Calculated properties

Y$_7$Ni$_2$TeSe (Imm2, #44), uniaxial ε_[001] = +1%, ε$_⊥$ = 0 / GGA-PBEsol / strain energy: 0.756 meV/atom / σ$_{uniaxial}$ (tensile > 0): 0.921 GPa
Au$_3$AgSn$_3$ (Cm, #8), +1% biaxial strain in (100), no Poisson relaxation / SevenNet-l3i5 (machine-learned potential) / strain energy: 1.829 meV/atom / mean in-plane stress (negative in compression): 1.231 GPa
Ag$_2$GeSSe$_2$ (Cmc2$_1$, #36), -2.4% (001) biaxial strain / PET-OMAD-S (machine-learned potential) / strain energy: 7.295 meV/atom / mean in-plane stress (negative in compression): -2.141 GPa
BaSrAl$_4$S$_8$ (C222, #21), +2% biaxial strain in (100), no Poisson relaxation / GGA-PBEsol / strain energy: 4.793 meV/atom / mean in-plane stress (negative in compression): 1.487 GPa
B2 NiMn (Pm$\bar{3}$m, #221), uniaxial [001] strain of -2% / PET-OMat-S (machine-learned potential) / strain energy: 0.836 meV/atom / σ$_{uniaxial}$ (tensile > 0): -1.198 GPa
Si$_5$Ge$_3$Sn$_2$ (Cm, #8), uniaxial ε_[001] = +1.5%, ε$_⊥$ = 0 / r²SCAN / strain energy: 2.432 meV/atom / σ$_{uniaxial}$ (tensile > 0): 2.345 GPa
CaPb$_3$ (Pm$\bar{3}$m, #221), -1% (001) biaxial strain / LDA / strain energy: 0.927 meV/atom / mean in-plane stress (negative in compression): -0.557 GPa
GaAl4P2As3 (R3m), +1.8% shear strain between [11-20] and [0001] / SevenNet-l3i5 (machine-learned potential) / strain energy: 0.680 meV/atom / τ$_{shear}$: 0.541 GPa
Ag$_2$PdO$_2$ (Immm, #71), +2% (010) biaxial strain / r2SCAN+rVV10 / strain energy: 4.902 meV/atom / mean in-plane stress (negative in compression): 2.927 GPa
Ca$_2$H$_3$Br (P$\bar{3}$m1, #164), uniaxial ε_[0001] = +1.6%, ε$_⊥$ = 0 / r²SCAN / strain energy: 0.884 meV/atom / σ$_{uniaxial}$ (tensile > 0): 1.377 GPa
W$_3$MoO$_{12}$ (Pmm2, #25), -0.5% (010) biaxial strain / SevenNet-l3i5 (machine-learned potential) / strain energy: 0.516 meV/atom / mean in-plane stress (negative in compression): -1.157 GPa
Co$_4$Ga (I4/m, #87), -2.4% (001) biaxial strain / GGA-PBEsol / strain energy: 10.13 meV/atom / mean in-plane stress (negative in compression): -6.711 GPa
In$_4$C$_3$ (R$\bar{3}$m, #166), uniaxial [11$\bar{2}$0] strain of +1.5% / PET-MAD-S 1.6 (machine-learned potential) / strain energy: 1.866 meV/atom / σ$_{uniaxial}$ (tensile > 0): 2.314 GPa
Fe$_5$Co$_2$ (C2/m, #12), uniaxial [010] strain of +1.5% / EAM (force field) / strain energy: 0.764 meV/atom / σ$_{uniaxial}$ (tensile > 0): 1.440 GPa
Mn$_3$Fe$_2$Co$_2$ (Fmmm, #69), uniaxial [001] strain of +0.8% / PET-OMat-S (machine-learned potential) / strain energy: 0.455 meV/atom / σ$_{uniaxial}$ (tensile > 0): 1.651 GPa
Tl2RhF6 (Fm-3m), -3% uniaxial strain along [110] / PET-OMat-S (machine-learned potential) / strain energy: 0.605 meV/atom / σ$_{uniaxial}$ (tensile > 0): -0.356 GPa